DFT results

Hf3Zr4N7 (C2/m), biaxially strained by +1% in the (100) plane / PBE / calculated band gap 0.00 eV
VTaC2 (P4/mmm) / optB86b-vdW / C13 116.0 GPa / C33 718.1 GPa / C44 179.1 GPa
TaZn2 (Cmmm), -1.6% uniaxial deformation along [001] / PET-OMat-S (machine-learned potential) / elastic strain energy 1.834 meV/atom / uniaxial tensile stress (negative in compression) -2.235 GPa
Sn3SiGe2 (Imm2) / PBEsol / longest Si–neighbour distance in the first coordination sphere 2.602 Å